According to HSE06 ΔSCF on r²SCAN+rVV10 geometries, a Si atom (in SiH3; bonded to 3 H, and to Si of the surface) of the adsorbed product of the step Si-H* + SiH3(NiPr2) → Si-SiH3* + HNiPr2 on (2×1)-reconstructed Si(100) surface with each dimer atom capped by one H (adsorbed at a surface density of 0.85 × 10¹⁴ per cm²) (remark: not checked against measurements; the product may have lower forms) has a core-level Si 2p3/2 binding-energy shift (relative to Si bonded to 3 H and N in gaseous SiH3(NiPr2)) of -1.62 eV.
According to HSE06 ΔSCF on r²SCAN+rVV10 geometries, a Si atom (in C3H9Si; bonded to 3 C, and to N of the surface) of the adsorbed product of the step N-H* + SiMe3Cl → N-SiMe3* + HCl on NH2- and NH-covered beta-phase Si3N4(0001) (6.0 and 6.0 per nm², respectively) (adsorbed at a surface density of 0.67 × 10¹⁴ per cm²) (remark: not checked against measurements; the product may have lower forms) has a core-level Si 2p3/2 binding-energy shift (relative to Si bonded to 3 C and Cl in gaseous SiMe3Cl) of -2.34 eV.